{"compound": "NiFeGaO₄", "space_group": "Imma, orthorhombic", "system": "at 600 K", "method": "r2SCAN+U", "lattice thermal conductivity (a) [W/(m K)]": 12, "lattice thermal conductivity (b) [W/(m K)]": 12, "lattice thermal conductivity (c) [W/(m K)]": 12}
{"compound": "AgRuTeO₆", "space_group": "P3̄1c, trigonal", "system": "at 300 K", "method": "r2SCAN", "lattice thermal conductivity [W/(m K)]": 5.8, "isotopically pure lattice thermal conductivity [W/(m K)]": 5.8, "lattice thermal conductivity in 100 nm grains [W/(m K)]": 4.4, "lattice thermal diffusivity [mm²/s]": 2.4, "isochoric heat capacity [MJ/(m³ K)]": 2.42, "heat capacity weighted anharmonic linewidth percent of frequency": 1.5}
{"compound": "CdUO4", "space_group": "Cmmm", "system": "at 300 K", "method": "r2SCAN", "lattice thermal conductivity (a) [W/(m K)]": 8.4, "lattice thermal conductivity (b) [W/(m K)]": 6.0, "lattice thermal conductivity (c) [W/(m K)]": 13}
{"compound": "SrBON", "space_group": "P2₁/c, monoclinic", "system": "at 600 K", "method": "r2SCAN", "lattice thermal conductivity (a) [W/(m K)]": 1.3, "lattice thermal conductivity (b) [W/(m K)]": 1.7, "lattice thermal conductivity (c) [W/(m K)]": 1.1}
{"compound": "Tb₇CoI₁₂", "space_group": "R3̄, rhombohedral", "system": "at 600 K", "method": "r2SCAN+rVV10", "lattice thermal conductivity (a) [W/(m K)]": 0.37, "lattice thermal conductivity (b) [W/(m K)]": 0.37, "lattice thermal conductivity (c) [W/(m K)]": 0.39}
{"compound": "Be₃Mn₄Si₃O₁₂Se", "space_group": "P4̄3n, cubic", "system": "at 600 K", "method": "r2SCAN+U", "lattice thermal conductivity [W/(m K)]": 4.9, "isotopically pure lattice thermal conductivity [W/(m K)]": 4.9, "lattice thermal conductivity in 100 nm grains [W/(m K)]": 3.1, "lattice thermal diffusivity [mm²/s]": 1.7, "isochoric heat capacity [MJ/(m³ K)]": 2.86, "heat capacity weighted anharmonic linewidth percent of frequency": 2.6}
{"compound": "Sn₂GeSi", "space_group": "I4̄2d, tetragonal", "system": "at 300 K", "method": "r2SCAN", "lattice thermal conductivity [W/(m K)]": 58, "isotopically pure lattice thermal conductivity [W/(m K)]": 66, "lattice thermal conductivity in 100 nm grains [W/(m K)]": 8.8, "lattice thermal diffusivity [mm²/s]": 42, "isochoric heat capacity [MJ/(m³ K)]": 1.37, "heat capacity weighted anharmonic linewidth percent of frequency": 0.39}
{"compound": "NiBr₂", "space_group": "R3̄m, rhombohedral", "system": "at 600 K", "method": "r2SCAN+U+rVV10", "lattice thermal conductivity [W/(m K)]": 3.2, "isotopically pure lattice thermal conductivity [W/(m K)]": 3.3, "lattice thermal conductivity in 100 nm grains [W/(m K)]": 2.8, "lattice thermal diffusivity [mm²/s]": 1.9, "isochoric heat capacity [MJ/(m³ K)]": 1.73, "heat capacity weighted anharmonic linewidth percent of frequency": 3.5}
{"compound": "Ca7SnN6", "space_group": "Ibam", "system": "at 600 K", "method": "r2SCAN", "lattice thermal conductivity [W/(m K)]": 1.7, "isotopically pure lattice thermal conductivity [W/(m K)]": 1.7, "lattice thermal conductivity in 100 nm grains [W/(m K)]": 1.6, "lattice thermal diffusivity [mm²/s]": 0.75, "isochoric heat capacity [MJ/(m³ K)]": 2.34, "heat capacity weighted anharmonic linewidth percent of frequency": 7.5}
{"compound": "Y₅Ru₂O₁₂", "space_group": "C2/m, monoclinic", "system": "at 300 K", "method": "r2SCAN", "lattice thermal conductivity [W/(m K)]": 11, "isotopically pure lattice thermal conductivity [W/(m K)]": 11, "lattice thermal conductivity in 100 nm grains [W/(m K)]": 6.0, "lattice thermal diffusivity [mm²/s]": 4.3, "isochoric heat capacity [MJ/(m³ K)]": 2.47, "heat capacity weighted anharmonic linewidth percent of frequency": 1.4}
{"compound": "Sr₃Ga₃Ge₂SbO₁₄", "space_group": "P321, trigonal", "system": "at 600 K", "method": "r2SCAN", "lattice thermal conductivity (a) [W/(m K)]": 1.1, "lattice thermal conductivity (b) [W/(m K)]": 1.1, "lattice thermal conductivity (c) [W/(m K)]": 1.4}
{"compound": "Ba₃Ta₂VO₉", "space_group": "P3̄m1, trigonal", "system": "at 300 K", "method": "r2SCAN+U", "lattice thermal conductivity [W/(m K)]": 7.2, "isotopically pure lattice thermal conductivity [W/(m K)]": 7.3, "lattice thermal conductivity in 100 nm grains [W/(m K)]": 4.8, "lattice thermal diffusivity [mm²/s]": 2.9, "isochoric heat capacity [MJ/(m³ K)]": 2.45, "heat capacity weighted anharmonic linewidth percent of frequency": 1.3}